Simulation summary

| Compound | Symmetry | Case | Method | Shortest Cl–Zn separation, defect charge +1 [Å] | Displacement of Cl from the lattice site in charge state +1 [Å] | Shortest Cl–Zn separation, defect charge -1 [Å] | Displacement of Cl from the lattice site in charge state -1 [Å] |
|---|---|---|---|---|---|---|---|
| Zn4SeS3 | P-43m | chlorine dopant on a selenium site, an ordered alloy | DD-RSH-CAM | 2.52 | 0.00 | 2.29 | 0.78 |